Simulation summary

| formula | system | theory | remark | log10 of the reactive sticking coefficient at 300 °C, neglecting site blocking by the layer |
|---|---|---|---|---|
| reaction MoH2Cp2* → MoH2(Cp)* + (Cp)* on Mo(110) precovered with 11.4 H per nm² | 1.75 nm² cell | harmonic transition-state theory on optB88-vdW//rev-vdW-DF2 | the same calculation in rev-vdW-DF2 missed its lab check on clean surfaces' barriers; may be too fast, as any rise to the separated fragments isn't counted | 0.0 |